| crystal | symmetry | case | method | remark | result |
|---|---|---|---|---|---|
| α-Al2O3 | R-3c | La on Al's site next to La on Al's site, charge +1, spin 1/2, about C1 symmetry, nucleus: La with 10 O at 2.11 to 3.05 Å, part of the defect, 2.64 Å from the atom with the most spin | HSE | the isotropic part lacks core polarization | isotropic hyperfine constant a_iso of ¹³⁹La -28.4 MHz; anisotropic ¹³⁹La hyperfine coupling constant b (A∥ = a + 2b) 4.98 MHz |
| OH-terminated α-cristobalite SiO₂(101) with 4.9 OH nm⁻² as single silanols | - | reaction O-InMe2* + H2O2 → O-InMe(OMe)* + H2O (oxidant's insertion; following O-H* + InMe3 → O-InMe2* + CH4; the grafted In is bonded to one O and one OH of the surface), 1.63 nm² cell | r²SCAN+rVV10 | other bonds change too | zero-point energy correction to the activation barrier from the adsorbed state -0.10 eV; zero-point energy correction to the transition-state energy relative to the separated reactants -0.01 eV; ΔZPVE from isolated reactants to isolated products 0.00 eV |
| entrance-channel complex of the gas-phase ReF₆ + AlCl₃ → ReClF₅ + AlCl₂F exchange reaction | - | doublet | PBE0-D3(BJ)//ωB97X-D3(BJ) | not checked against measurements; strong spin-orbit coupling is left out | relative enthalpy at 298 K (vs. separated reactants) -39.6 kJ mol⁻¹ |
| tungsten(VI) oxide | P2₁/c, #14 | Ruᵢ | r²SCAN with HSE06 band edges | a lower state may be missing; an unsure finite-size correction | ZPL (h⁺ capture at q = +4) 1.68 eV; reorganization energy for hole capture by the q = +4 defect 0.88 eV; average phonon energy for hole capture in charge state +4 65 meV; lower limit of the Huang-Rhys parameter for hole capture at q = +4 13.5; classical barrier ΔE_b for non-radiative hole capture in the +4 charge state 0.18 eV; 300 K emission peak width (FWHM) for capture of a VBM hole by the +4 charge state 0.61 eV |
| gas-phase dissociation Si(OMe)3(acac) → Si(OMe)3 + acac | - | acac: acetylacetonato | PBE0-D3(BJ)//ωB97X-D3(BJ) | not checked against measurements | bond strength (BDE, 0 K) 4.21 eV |
| amorphous In-Ga-Zn oxide (In:Ga:Zn = 1:4:1) | - | O atom (bonded to 1 In and 2 Ga; 2.52 Å from the defect) (the higher in shift of 2 such) at an O vacancy holding one H (charge -1; as H on metal; the missing O was bonded to 1 In and 2 Ga; nearest metals Ga at 1.8 Å, Ga at 2.0 Å, In at 2.5 Å, Zn at 3.3 Å and Ga at 3.4 Å) | r²SCAN | not checked against measurements; a learned potential made the glass; it may ionize in a larger cell; metals trap two of the electrons, and in HSE06 such forms are almost never as stable as charge +1; without the cell's charged background, about 0.2 eV higher per unit of positive charge; with the core hole its sign may differ | O 1s XPS binding energy shift (initial-state approximation) referenced to the mean of all O sites in the defect-free film 0.10 eV; initial-state oxygen 1s core-electron binding energy minus that of the same atom without the defect 0.32 eV |
| near-interfacial V_O defect with one H atom added, a-La₂O₃ on a-SiO₂ | - | 2.4 Å into the amorphous La2O3 from interface 1 | HSE | one site in one model; a lower structure may be missing; the passivant doesn't stay bonded at the defect; an unsure charge correction; its depth differs with its charge; includes a wider rearrangement of the stack; not checked against measurements | E_B, positive when bound, relative to interstitial H 5.5 Å deep in amorphous La₂O₃, E_F at the centre of the amorphous La₂O₃ gap 0.23 eV |
| interstitial O near the interface of SiO2 on the polar faces of Al0.25Ga0.75N | - | 0.5 Å into the amorphous SiO2 from interface 2, the N face, (000-1), of Al0.25Ga0.75N against SiO2, bonded to 1 Ga + 1 Si at charge +2, bonded to 1 Ga + 1 Si at charge -2 | r²SCAN | one site in one model; a metastable level in HSE06; the defect moves or rebonds away from this site; its depth differs with its charge; the same calculation in HSE06 missed its lab check | trap energy E_T − E_V for the 0/-1 transition, with respect to the Al₀.₂₅Ga₀.₇₅N valence band 2.89 eV |